a C vacancy with added 4 H near the interface of nitrided SiO2 on the polar faces of 4H-SiC, 3.8 Å into the 4H-SiC from interface 1, the Si face, (0001), of 4H-SiC against nitrided SiO2 / DFT-HSE06 (remark: one site in one model; not checked against measurements) / binding energy (positive if bound) relative to 4 separate atoms of interstitial H 4.9 Å into the 4H-SiC (Fermi level at the VBM of 4H-SiC): 1.17 eV / binding energy (positive if bound) relative to 4 separate atoms of interstitial H 4.9 Å into the 4H-SiC (Fermi level at mid-gap of 4H-SiC): 9.11 eV / binding energy (positive if bound) relative to 4 separate atoms of interstitial H 4.9 Å into the 4H-SiC (Fermi level at the CBM of 4H-SiC): 3.46 eV